Computed values

- LiTaF₆ (Fm-3m), at the lattice parameters of LiVF₆: DFT-r2SCAN calculated bandgap 7.0 eV
- ordered W₀.₇₅Mo₀.₂₅Ta₂ (Immm), pressure: 8 GPa: DFT-PBEsol (remark: without LO-TO splitting) highest-frequency Γ mode without LO–TO splitting 228 1/cm
- LiSrAs (P4/nmm), on the lattice of LiSrP: DFT (LDA) (remark: without LO-TO splitting) highest-frequency Γ mode without LO–TO splitting 441 1/cm
- Ti₄Ta₄CrMo (P-1): DFT-r2SCAN calculated bandgap 0.0 eV
- RbCaCO₃F (P-6m2), at the lattice parameters of RbSrCO₃F: HISS+SOC calculated bandgap 6.7 eV
- LaAuZn2Sn (I4mm), on the lattice of SrAuZn2Sn: DFT-HSE06 calculated bandgap 0.0 eV
- BaLaCl₅ (C2/c): DFT-PBEsol atomic volume 26 Å^3/atom
- ordered W₀.₁₂₅Mo₀.₈₇₅ (I4/mmm): DFT-PBEsol atomic volume 15 Å^3/atom
- Rb₄TeHI (I4mm): PET-MAD-S 1.6+D3(BJ) (machine-learned potential) Voigt–Reuss–Hill shear modulus 7.46 GPa, Hill-averaged Young's modulus 18.83 GPa, C11 23.80 GPa, C12 4.77 GPa, C13 8.93 GPa, C33 27.23 GPa
- BaCaHf2O6 (Imm2): DFT-r2SCAN density 7.617 g/cc, mean nearest-neighbour distance 2.165 angstrom, cell length a 5.835 angstrom, cell parameter along the b axis 8.135 angstrom, c-axis lattice parameter 5.790 angstrom, average distance from the Ba site to its 5 nearest neighbors 2.730 angstrom
- PuCl₃ (P6₃/m), (0001) plane strained biaxially by +1.5%: DFT-HSE06 (remark: doubtful) density of states N(E) averaged over approximately EF ± 0.2 eV 0.716 states/eV per atom, spin polarisation of the electronic states near the Fermi level 100 %
- MgAl₂SnO₆ (P-3m1): r2SCAN+rVV10 calculated bandgap 0.6 eV
- HfRuI6 (P-31m), +0.75% biaxial strain in the (0001) plane: DFT (LDA) strain energy Es 0.349 meV atom⁻¹, mean in-plane stress σ∥ (positive = tensile) 0.211 GPa
- ordered Mg₀.₅Cd₀.₂₅Hg₀.₂₅Se (Pm): DFT-r2SCAN K0 26 GPa
- Rb₄I₃BrF₄ (Amm2): DFT-PBEsol formation energy -1.9 eV per atom
- CaGa₂O₄ (P2₁/m): DFT-r2SCAN (remark: doubtful) directionally averaged hole effective mass (harmonic mean) 1.517 m₀